First-principles data

* amorphous In-Ga-Zn-O (In:Ga:Zn = 2:1:1), H on metal at interstitial H (charge -1): HSE06 on r²SCAN geometries (remark: such values missed their lab check, which had only other elements; a learned potential made the glass; some sites include a lasting rearrangement of the glass; most sites probably have a lower form) mean magnitude of the ²H quadrupolar coupling constant C_Q over 27 sites 0.061 MHz, ²H quadrupole coupling e²qQ/h (C_Q), smallest magnitude among 27 sites 0.032 MHz, largest ²H NMR quadrupolar coupling magnitude C_Q in a set of 27 sites 0.084 MHz, spread (1 s.d.) in the absolute value of the nuclear quadrupole coupling constant C_Q of ²H among 27 sites 0.016 MHz, size of the quadrupole coupling C_Q of ²H (mean over the 3 sites where it's bonded to 1 In) 0.056 MHz, size of the quadrupole coupling C_Q of ²H (mean over the 5 sites where it's bonded to 2 In) 0.063 MHz
* gas-phase dissociative ionization e⁻ + TaCl5(PMe3) → TaCl5 + PMe3⁺ + 2 e⁻: r²SCAN-D4//ωB97X-D3(BJ) (remark: not checked against measurements) thermochemical threshold at 0 K 8.88 eV